hexagonal YPtAs in P63/mmc was studied in DFT (r2SCAN), where its Re εr at 633 nm wavelength equals 5.5 and its dielectric loss factor ε″ at 633 nm wavelength equals 14.